Calculated properties

B3LYP-D4/C-PCM run on first transition structure in the reaction where the HF2⁻ anion cleaves the Si–N bond of Si(OH)F2–NHSiH3 (a molecular model of silicon nitride) in water, 3 further explicit waters, etchant at 1 mol/L, associative path; at this point: Si-F forms finished: Si-N distance (bond to the leaving group) = 1.697 Å, magnitude of the imaginary frequency = 141 cm-1, Si-F distance (forming bond) = 2.343 Å, angle between the forming bond and the bond to the leaving group = 80 degrees
B3LYP-D4/C-PCM run on third intermediate in the aqueous cleavage of the Si-N bond of Si(OH)3-NHSiH3 (a cluster model of silicon nitride) by NH3, 3 further explicit waters, etchant at 1 mol/L, associative path; at this point: adduct finished: Si-N distance (bond to the leaving group) = 2.032 Å
B3LYP-D4/C-PCM run on first intermediate in the aqueous cleavage of the Si-N bond of Si(NHSiH3)2(OH)-NHSiH3 (a cluster model of silicon nitride) by water (helped by NH4⁺), 3 further explicit waters, etchant at 1 mol/L, associative path; at this point: adduct finished: Si-N distance (bond to the leaving group) = 1.733 Å
B3LYP-D4/C-PCM run on first intermediate in the aqueous cleavage of the Si-N bond of Si(OH)3-N(SiH3)2 (a cluster model of silicon nitride) by NH2OH (by its O), 3 further explicit waters, etchant at 1 mol/L, associative path; at this point: adduct finished: Si-N distance (bond to the leaving group) = 1.748 Å
B3LYP-D4/C-PCM run on second intermediate in Si–N bond cleavage of Si(CH3)(NH2)2-NHSiH3 (SiCN cluster model) by H3PO4 in water, 3 further explicit waters, etchant at 1 mol/L, associative path; at this point: adduct finished: Si-N distance (bond to the leaving group) = 1.727 Å, Si-O distance (new bond) = 1.681 Å, angle between the new bond and the bond to the leaving group = 121 degrees
B3LYP-D4/C-PCM run on first intermediate in the aqueous cleavage of the Si-N bond of Si(NH2)(OH)2-N(SiH3)2 (a cluster model of silicon nitride) by acid hydrolysis with H3O⁺, 3 further explicit waters, etchant at 1 mol/L, associative path; at this point: adduct finished: Si-N distance (bond to the leaving group) = 1.739 Å
B3LYP-D4/C-PCM run on intermediate in the aqueous cleavage of the Si-N bond of Si(OH)2-NH in the ring Si(OH)2NH(SiH2NH) (a cluster model of silicon nitride) by water, 3 further explicit waters, in pure water, associative path; at this point: adduct finished: Si-N distance (bond to the leaving group) = 2.082 Å
B3LYP-D4/C-PCM run on the second intermediate in the aqueous cleavage of the Si-N bond of Si(NHSiH3)2(OH)-NHSiH3 (a cluster model of silicon nitride) by water (helped by H3PO4), 3 further explicit waters, etchant at 1 mol/L, associative path; at this point: adduct finished: Si-N distance (bond to the leaving group) = 1.857 Å
B3LYP-D4/C-PCM run on first transition state in the aqueous cleavage of the Si-N bond of Si(OH)3-NH2 (a cluster model of silicon nitride) by water (helped by F⁻), 3 further explicit waters, etchant at 1 mol/L, associative path; at this point: Si-O forms finished: Si-N distance (bond to the leaving group) = 1.920 Å, magnitude of the imaginary frequency = 134 cm-1, Si-O distance (forming bond) = 2.202 Å, angle between the forming bond and the bond to the leaving group = 172 degrees
B3LYP-D4/C-PCM run on fourth intermediate in the aqueous cleavage of the Si-N bond of Si(NH2)2-NH in the ring Si(NH2)2NH(SiH2NH)2 (a cluster model of silicon nitride) by HF, 3 further explicit waters, etchant at 1 mol/L, associative path; at this point: adduct finished: Si-N distance (bond to the leaving group) = 2.073 Å, Si-F distance (new bond) = 1.719 Å, angle between the new bond and the bond to the leaving group = 176 degrees
B3LYP-D4/C-PCM run on first TS of the aqueous Si(CH3)(OH)2-NHSiH3 + HF reaction (Si-N bond breaking, cluster model of SiCN), 3 further explicit waters, etchant at 1 mol/L, associative path; at this point: Si-F forms finished: Si-N distance (bond to the leaving group) = 1.891 Å, magnitude of the imaginary frequency = 79 cm-1, Si-F distance (forming bond) = 2.551 Å, angle between the forming bond and the bond to the leaving group = 175 degrees
B3LYP-D4/C-PCM run on first transition state in the aqueous cleavage of the Si-N bond of Si(NHSiH3)3-NH2 (a cluster model of silicon nitride) by two HF, 3 further explicit waters, etchant at 1 mol/L, its parts already together, associative path; at this point: Si-F forms finished: Si-N distance (bond to the leaving group) = 1.863 Å, magnitude of the imaginary frequency = 98 cm-1, Si-F distance (forming bond) = 2.311 Å, angle between the forming bond and the bond to the leaving group = 75 degrees
B3LYP-D4/C-PCM run on second transition state in the aqueous cleavage of the Si-N bond of Si(NH2)3-NH2 (a cluster model of silicon nitride) by water (helped by H2PO4⁻), 3 further explicit waters, etchant at 1 mol/L, associative path; at this point: 2 H transfers finished: Si-N distance (bond to the leaving group) = 2.022 Å, magnitude of the imaginary frequency = 1069 cm-1
B3LYP-D4/C-PCM run on second transition state in the aqueous cleavage of the Si-N bond of Si(OH)3-NHSiH3 (a cluster model of silicon nitride) by HF with H3PO4, 3 further explicit waters, etchant at 1 mol/L, its parts already together, associative path; at this point: Si-N breaks finished: Si-N distance (bond to the leaving group) = 2.571 Å, magnitude of the imaginary frequency = 59 cm-1
B3LYP-D4/C-PCM run on third transition state in the aqueous cleavage of the Si-N bond of Si(NH2)(OH)2-N(SiH3)2 (a cluster model of silicon nitride) by acid hydrolysis with H3O⁺, 3 further explicit waters, etchant at 1 mol/L, associative path; at this point: H transfer finished: Si-N distance (bond to the leaving group) = 1.865 Å, magnitude of the imaginary frequency = 665 cm-1
B3LYP-D4/C-PCM run on the intermediate in the aqueous cleavage of the Si-N bond of Si(NHSiH3)3-NH2 (a cluster model of silicon nitride) by NH2OH (by its O), 3 further explicit waters, etchant at 1 mol/L, associative path; at this point: adduct finished: Si-N distance (bond to the leaving group) = 2.036 Å, Si-O distance (new bond) = 1.791 Å, angle between the new bond and the bond to the leaving group = 173 degrees
B3LYP-D4/C-PCM run on first transition state in the aqueous cleavage of the Si-N bond of Si(OH)3-NH2 (a cluster model of silicon nitride) by NH2OH (by its O), 3 further explicit waters, etchant at 1 mol/L, associative path; at this point: Si-O forms finished: Si-N distance (bond to the leaving group) = 1.903 Å, magnitude of the imaginary frequency = 147 cm-1, Si-O distance (forming bond) = 2.354 Å, angle between the forming bond and the bond to the leaving group = 172 degrees
ωB97X-D3(BJ) run on transition state of the gas-phase reaction Si(CH3)3(NHSi(CH3)3) + Si(OH)(OSiH3)3 → Si(OH)(CH3)3 + Si(CH3)3(NHSi(OSiH3)3), singlet path; second reactant: a molecular model of a lone silanol; surface modeled: silica finished: Si-N distance (breaking bond) = 2.05 Å, Si-N Mayer bond order (breaking bond) = 0.59, Si-O distance (breaking bond) = 1.91 Å, Si-O Mayer bond order (breaking bond) = 0.66, Si-O distance (forming bond) = 1.89 Å, Si-O Mayer bond order (forming bond) = 0.68
B3LYP-D4/C-PCM run on the third intermediate in the aqueous cleavage of the Si-N bond of Si(NHSiH3)F2-NHSiH3 (a cluster model of silicon nitride) by F⁻, 3 further explicit waters, etchant at 1 mol/L, associative path; at this point: adduct finished: Si-N distance (bond to the leaving group) = 2.062 Å, Si-O distance (new bond) = 1.752 Å, angle between the new bond and the bond to the leaving group = 89 degrees
B3LYP-D4/C-PCM run on Si(OH)3-N(SiH3)2(aq), starting structure, before any attack on the bond at the dash finished: Si-N distance (bond to the leaving group) = 1.715 Å
B3LYP-D4/C-PCM run on first transition structure in the reaction where the HF2⁻ anion cleaves the Si–N bond of Si(NH2)3–NHSiF3 (a molecular model of silicon nitride) in water, 3 further explicit waters, etchant at 1 mol/L, associative path; at this point: Si-F forms finished: Si-N distance (bond to the leaving group) = 1.729 Å, magnitude of the imaginary frequency = 134 cm-1, Si-F distance (forming bond) = 2.451 Å, angle between the forming bond and the bond to the leaving group = 77 degrees
B3LYP-D4/C-PCM run on second intermediate (INT2) in Si-N bond cleavage by H2PO4⁻(aq) in silicon nitride represented by the cluster SiF3-N(SiH3)2, 3 further explicit waters, etchant at 1 mol/L, associative path; at this point: adduct finished: Si-N distance (bond to the leaving group) = 1.738 Å, Si-O distance (new bond) = 1.690 Å, angle between the new bond and the bond to the leaving group = 124 degrees
B3LYP-D4/C-PCM run on second intermediate in the aqueous cleavage of the Si-N bond of Si(OH)3-NH2 (a cluster model of silicon nitride) by F⁻, 4 further explicit waters, etchant at 1 mol/L, associative path; at this point: adduct finished: Si-N distance (bond to the leaving group) = 1.967 Å, Si-F distance (new bond) = 1.716 Å, angle between the new bond and the bond to the leaving group = 175 degrees
B3LYP-D4/C-PCM run on first TS of Si-N bond scission by H3PO4 in aqueous solution (Si(NHSiH3)2(NH2)-NH2 cluster model of silicon nitride), 3 further explicit waters, etchant at 1 mol/L, associative path; at this point: Si-O forms and H transfer finished: Si-N distance (bond to the leaving group) = 1.875 Å, magnitude of the imaginary frequency = 37 cm-1, Si-O distance (forming bond) = 2.835 Å, angle between the forming bond and the bond to the leaving group = 169 degrees